DFT results

Crystal, Case, Functional, Remark, "Δ‡H at 298 K (singlet PES, referenced to separated reactants) [kJ mol⁻¹]"
formation of W(SiH₃)(OH)Cl₄ from WOCl₄ and SiH₄ via gas-phase addition, -, r²SCAN-D4//ωB97X-D3(BJ), not checked against measurements, 188.3
gas-phase reaction Si(CH3)3(NHSi(CH3)3) + SiH3NHSiH3 → Si(CH3)3(N(SiH3)2) + Si(CH3)3(NH2), second reactant: a molecular model of an imide bridge; surface modeled: silicon nitride, PBE0-D3(BJ)//ωB97X-D3(BJ), not checked against measurements, 124.4
the gas-phase insertion VOCl3 + SiH2 → VO(SiH2Cl)Cl2, -, r²SCAN-D4//ωB97X-D3(BJ), the same calculation in ωB97M-V missed its lab check on activation energies, -45.3
the gas-phase ligand exchange MoH2Cp2 + AlCl3 → MoHCp2Cl + AlHCl2, -, r²SCAN-D4//ωB97X-D3(BJ), not checked against measurements; the saddle lies below the separated products, 22.4